First-principles data

LaNiIn [Pnma, #62] by PBEsol -> mass density 8.07 g cm⁻³, electronic density of states at the Fermi level N(E<sub>F</sub>) 0.58 per eV per atom
Rb<sub>2</sub>PtSe<sub>2</sub> [Immm, #71] by HSE06 -> calculated electronic band gap 2.06 eV
CaCo3As8O16 [P-4n2] by r2SCAN+U -> calculated electronic band gap 2.93 eV
Ta<sub>2</sub>NbB<sub>6</sub> [P6/mmm, #191] by PBEsol -> mass density 10.59 g cm⁻³, ΔE vs. competing phases 20 meV/atom, electronic density of states at the Fermi level N(E<sub>F</sub>) 0.35 per eV per atom